gaseous BH2(NiPr2), name: (diisopropylamino)borane by binary-encounter-Bethe (BEB) theory on Hartree-Fock orbitals with an ωB97M-V threshold (remark: not checked against measurements) → electron-impact total ionization cross section (TICS) at 10 eV 0.120 Å², electron-impact total ionization cross section (TICS) at 12 eV 0.404 Å², electron-impact total ionization cross section (TICS) at 15 eV 1.76 Å², electron-impact total ionization cross section (TICS) at 20 eV 6.09 Å², electron-impact total ionization cross section (TICS) at 30 eV 12.8 Å², electron-impact total ionization cross section (TICS) at 50 eV 18.7 Å²
pristine InP(110), O atom (bonded to O, and to P of the surface) of intact adsorbed O2, areal coverage of 0.68 per square nanometer by HSE06 ΔSCF on r2SCAN+rVV10 geometries (remark: not checked against measurements; a bond of the surface opens; less sure, as electrons probably drifted into a level that the hole pulls down) → oxygen 1s core-electron binding energy shift (ΔCEBE) from O bonded to 2 H in gaseous H₂O -2.79 eV
NH₂- and H-passivated Si(100)-2×1 (one of each per dimer, NH₂ lining one side of the row and H the other), C atom (in C5H2F6O2; bonded to 2 C and O) of reacted hexafluoroacetylacetone (enol) (inserted into a surface Si-Si bond), areal coverage of 0.85 per square nanometer by r2SCAN ΔSCF on r2SCAN+rVV10 geometries (remark: not checked against measurements; other products may be lower; less sure, as electrons probably drifted into a level that the hole pulls down) → C 1s core-electron binding energy (CEBE) shift relative to C attached to O and 2 C in hexafluoroacetylacetone vapor, with heavy neighbors 1.31, 1.36 and 1.52 Å away -3.23 eV, final-state (screening) part of the C 1s shift (relative to C bonded to O and 2 C in gaseous Hhfac, 1.31, 1.36 and 1.52 Å from its heavy neighbours) -1.65 eV
F on O's site in amorphous In-Ga-Zn oxide (In:Ga:Zn = 2:1:2), at an O site originally bonded to Ga at 1.82 Å, Ga at 1.85 Å, Zn at 1.98 Å by DD-PBE0 (remark: a learned potential made the glass; not checked against measurements; one site in one model) → Fermi level, counted upwards from the conduction band minimum, at which the ion takes two electrons and parts into a neutral O vacancy and a distant ion (charge +1) 0.47 eV
zinc blende ZnS, Zn-site Au, total spin moment of 1 μB in the 0 charge state and 0 μB in the -1 charge state by DD-r2SCAN (remark: such values missed their lab check) → lattice relaxation energy in charge state 0, starting from the relaxed structure of charge state -1 0.30 eV, Huang-Rhys parameter for charge state 0, from the relaxed geometry of charge state -1 29, effective vibrational quantum ħΩ at charge 0 along the generalized coordinate Q between charge states 0 and -1 8 meV, lattice relaxation energy in charge state -1, starting from the relaxed structure of charge state 0 0.34 eV, Huang-Rhys parameter for charge state -1, from the relaxed geometry of charge state 0 32, effective vibrational quantum ħΩ at charge -1 along the generalized coordinate Q between charge states 0 and -1 9 meV
Ru(EtCp)(dmpd) adsorbed on Ru(10-15) precovered with 5.9 O per nm², 1.69 nm² cell, dmpd: 2,4-dimethylpentadienyl by r2SCAN+rVV10//rev-vdW-DF2 (remark: the same calculation in rev-vdW-DF2 missed its lab check on clean surfaces; the layer rearranges into a higher form than its reference, and a lower one may exist; the search may have missed a lower arrangement of the layer) → adsorption energy, with more negative values meaning stronger binding -3.48 eV, change in adsorption energy relative to the clean surface (positive = weaker binding) 1.22 eV
H-capped diamond(111), each top C atom bonded to exactly one H, ordered monolayer of the alkene C10H20 (C-H* + R-CH=CH2 → C-CH2CH2R*, R = octyl), 3.65 molecules/nm², 1 per cell by rev-vdW-DF2 (remark: this kind of calculation missed its lab check) → SAM thickness (uncoated surface's top atom to molecules' top atom, H atoms excluded) 9.4 Å
α-cristobalite SiO₂(101) slab bearing 4.9 single silanols (≡Si-OH) per square nanometer of surface, band of the bend of OH bonded to Si (the highest in wavenumber of 3 such; one mode per cell) at the reacting site after the step O-H* + Si(nPr)(OMe)3 → O-Si(OMe)3* + C3H8, simulation cell of 1.6 nm² by r2SCAN+rVV10 (remark: such values missed their lab check in r2SCAN+rVV10; the product may have lower forms) → vibrational frequency in the harmonic approximation 1049 1/cm
surface step Ir(chd)* → Ir* + chd* on the Ir(100) surface, chd: 1,3-cyclohexadiene by optB88-vdW//rev-vdW-DF2 (remark: the same calculation in rev-vdW-DF2 missed its lab check; the barrier may be too low, as DFT didn't follow the whole path; the saddle is mainly another motion than the bond's breaking) → ETS − EIS, with the adsorbed reactant as initial state 1.10 eV
amorphous InGaZnO_x (In/Ga/Zn molar ratio 2/1/3), O atom (bonded to 2 In and 1 Ga; 3.23 Å from the defect) at interstitial H (charge -1; as H on metal; nearest metals In at 1.8 Å, Ga at 1.9 Å, Zn at 2.5 Å, Zn at 3.2 Å and In at 3.3 Å) by r2SCAN (remark: such values missed their lab check; a learned potential made the glass; usually not the lowest form at this charge; includes a lasting rearrangement of the glass) → nuclear quadrupole coupling constant C_Q of ¹⁷O 3.27 MHz, EFG asymmetry parameter η 0.68
AlN(112̄0), otherwise clean, reaction H2(g) + C2H5* → H* + C2H6(g) (exchange with a surface group; the molecule's H atom bonds to the surface group's C atom, and the rest of the molecule stays on the surface) at a surface Al atom, H adsorbed on a neighboring N atom, simulation cell of 1.07 nm² by HSE06-D3(BJ)//r2SCAN+rVV10 (remark: its k-points omit Γ, so the gap may be too wide) → calculated thin-slab band gap including surface states before the reaction 4.04 eV, energy of the slab's highest occupied state with respect to vacuum prior to reaction -6.12 eV, energy of the slab's lowest unoccupied state relative to the vacuum level before reaction -2.08 eV, calculated gap between the highest occupied and lowest unoccupied levels of the reacted thin slab (surface states included, any gaseous product removed) 4.17 eV, highest occupied orbital energy E_HOMO of the reacted slab (vacuum level at zero, any gaseous product desorbed) -6.23 eV, E_LUMO of the reacted slab vs. vacuum (any gas-phase product removed) -2.06 eV
Nb at the coincidence interface of Cu(111) with bcc Ta(110), Γ = 1/0.78 atoms/nm², 14:10 interface supercell, twisted by 10.2°, Ta lattice strained 3.1% and -2.7% by r2SCAN (remark: not checked against measurements; an idealized interface, with no sites tried inside the Ta) → E_seg at the most favorable segregation site, relative to a substitutional site in bulk Cu (negative if bound) -0.82 eV
tetragonal Pt₂Si (platinum silicide) in I4/mmm, fully relaxed (011)[100] shear deformation by r2SCAN → linear-elastic shear modulus 110 GPa
m-HfO₂, complex formed by Hf-site Mg and Hf-site Sn, charge -1, spin 1/2, about C1 symmetry, nucleus: O with 1 Sn at 2.04 Å and 2 Hf at 2.07 to 2.18 Å, 2.72 Å from the atom with the most spin by r2SCAN on HSE06 geometries (remark: this charge is never the stable one; in a test radical the isotropic part was over 25% off the all-electron value) → isotropic ¹⁷O HFCC -10.4 MHz, ¹⁷O dipolar hyperfine coupling T (A∥ = a_iso + 2T) -9.65 MHz
wet-etch step in which HBr in water breaks the Cd-S bond of the CdS cluster model Cd(OH)(H₂O)₂-SH, 3 additional explicit water molecules, 1 M preassociated etchant, incoming ligand binds to the metal first by ωB97M-V/C-PCM//B3LYP-D4 (remark: this method missed its lab check; the change with temperature is unreliable; the metal has fewer neighbors than in many solids, so may react far more easily than its film; the metal may hold too few waters; ωB97M-V's barriers on metals are below measured ones) → log10 of the per-bond transition state theory rate in s⁻¹ at 80 °C with 1 M preformed etchant complex 5.6
InGaZnO4 (R3m) with As on 11.1% of the Zn sites (1.4×10²¹ cm⁻³), crystal with Ga and Zn in separate layers, periodic array of neutral dopants, at the undoped r2SCAN lattice, site symmetry 1, no spin-orbit coupling by LAK on r2SCAN geometries (remark: not checked against measurements; another form is close in energy, and other methods may prefer it) → ΔEC on doping, lowest sublevel of the split edge -1.318 eV, lowest-sublevel spectral weight of the split conduction band minimum (CBM) 20 %, doping-induced shift of the second-lowest level of the split conduction band edge 0.257 eV, spectral weight carried by the second-lowest level arising from the conduction-band-edge splitting 76 %